InAs in F-43m, Bi on As's site at the antiphase boundary on (110), after sliding sideways from the ideal structure, charge 0
functional: HSE06 on r2SCAN geometries
remark: not checked against measurements; the reference site may not be converged
ΔE_seg (site adjacent to the fault plane, nearest position, negative = segregation favored): -0.242 eV

B_Mo defect 2.4 Å beneath the Si-terminated hexagonal MoSi₂(101̄1) surface, B relaxes off the site
functional: rev-vdW-DF2
remark: this method missed its lab check on pure metals; metastable, as the impurity lies lower away from the site; reference state: metastable, as the impurity lies lower away from the site
ΔE_seg (this site minus the equivalent site at 4.6 Å depth): -0.76 eV

one antimony atom incorporated in delta-phase Ni₂Si at the nickel lattice site 0.7 Å below the (100) surface terminated by nickel, axes b < a < c, Sb relaxes off the site
functional: rev-vdW-DF2
remark: this method missed its lab check on pure metals; reference state: a host atom moved far off its site; reference state: metastable, as a structure with a displaced host atom lies lower
ΔE_seg (this site minus the equivalent site at 3.8 Å depth): -3.17 eV

cubic Mo in Im3̄m, No. 229, Mo-site Te at the energy barrier top for 1/2[11̄1] shear on (110)
functional: r2SCAN
remark: not checked against measurements; the reference site may not be converged
ΔE_seg (site adjacent to the fault plane, nearest position, negative = segregation favored): -1.034 eV
change in fault energy per 1% of sites, estimated for a dilute random solid solution: -44.7 mJ/m²

Ge in Fd-3m, Ga on Ge's site at the intrinsic stacking fault on (111), charge 0, with its carrier, as in a heavily doped crystal
functional: PBEsol on rescaled r2SCAN geometries (VASP)
remark: not checked against measurements
ΔE_seg (site adjacent to the fault plane, nearest position, negative = segregation favored): -0.026 eV

cubic BN in F4̄3m, No. 216, Zr_B at the (111) CTB, a rotation twin, charge +1
functional: PBEsol on r2SCAN geometries
remark: not checked against measurements
dopant segregation energy at the site closest to the fault plane, taken from the side of the polar fault with the lower dopant energy, negative values meaning segregation is favored: -0.096 eV
dopant segregation energy at the most favorable site near the fault, taken from the side of the polar fault with the lower dopant energy, negative values meaning segregation is favored: -0.557 eV

single Sn-for-Ta substitution 0.8 Å under the terminating Si plane of TaSi₂(101̄2), Sn relaxes off the site
functional: r2SCAN+rVV10 on rescaled rev-vdW-DF2 geometries
remark: the same calculation in rev-vdW-DF2 missed its lab check on pure metals; reference state: metastable, as a structure with a displaced host atom lies lower
ΔE_seg (this site minus the equivalent site at 4.2 Å depth): -3.43 eV

single Ni-for-Co substitution 0.9 Å under the mixed Co–Si termination of CoSi(100)
functional: r2SCAN+rVV10 on rescaled rev-vdW-DF2 geometries
remark: the same calculation in rev-vdW-DF2 missed its lab check on pure metals; the slab may have a lower magnetic state
ΔE_seg (this site minus the equivalent site at 4.3 Å depth): -0.07 eV

cubic intermetallic NiAl in Pm3̄m, No. 221, Mg_Ni at the (112) APB, with a shift of 1/2[11-1]
functional: PBEsol on r2SCAN geometries
remark: not checked against measurements
ΔE_seg (site adjacent to the fault plane, nearest position, negative = segregation favored): -0.952 eV

cubic Ir in Fm3̄m, No. 225, La substituting for Ir at an intrinsic stacking fault (ISF) on (111)
functional: PBEsol on r2SCAN geometries
remark: not checked against measurements
ΔE_seg (site adjacent to the fault plane, nearest position, negative = segregation favored): -0.409 eV

cubic Al in Fm3̄m, No. 225, interstitial N atom at an intrinsic stacking fault (ISF) on (111)
functional: PBEsol on rescaled r2SCAN geometries (VASP)
remark: not checked against measurements
segregation energy at the lowest-energy site in the fault (negative = bound): -0.040 eV

cubic intermetallic IrAl in Pm3̄m, No. 221, Fe_Ir at the (110) APB, with a shift of 1/2[1-11], after sliding sideways from the ideal structure
functional: PBEsol on r2SCAN geometries
remark: not checked against measurements; the reference site may not be converged; the guest's magnetic state differs between sites
ΔE_seg (site adjacent to the fault plane, nearest position, negative = segregation favored): 0.709 eV
E_seg at the most stable site near the fault, negative for binding: 0.247 eV

Ta_Cu in CuAl₂(001) (θ phase, Al-terminated, site depth 1.0 Å)
functional: BEEF-vdW on rescaled rev-vdW-DF2 geometries
remark: the same calculation in rev-vdW-DF2 missed its lab check on pure metals; reference state: a whole plane shifted sideways, so it may depend on the slab's size
ΔE_seg (this site minus the equivalent site at 3.5 Å depth): -0.63 eV

Ti in P63/mmc, interstitial N at the I2 stacking fault on (0001)
functional: r2SCAN
remark: not checked against measurements
segregation energy at the lowest-energy site in the fault (negative = bound): -0.106 eV

cubic Ag in Fm3̄m, No. 225, Ag-site Mn at the energy barrier top for 1/6[112̄] shear on (111)
functional: r2SCAN
remark: not checked against measurements
ΔE_seg (site adjacent to the fault plane, nearest position, negative = segregation favored): 0.016 eV
E_seg at the most stable site near the fault, negative for binding: 0.001 eV
change in fault energy per 1% of sites, estimated for a dilute random solid solution: 0.7 mJ/m²

hexagonal zinc oxide (ZnO) in P6₃mc, No. 186, Fe substituting for Zn at the I1 intrinsic stacking fault on (0001), charge +1
functional: r2SCAN
remark: not checked against measurements
dopant segregation energy at the site closest to the fault plane, taken from the side of the polar fault with the lower dopant energy, negative values meaning segregation is favored: 0.022 eV
dopant segregation energy at the most favorable site near the fault, taken from the side of the polar fault with the lower dopant energy, negative values meaning segregation is favored: 0.001 eV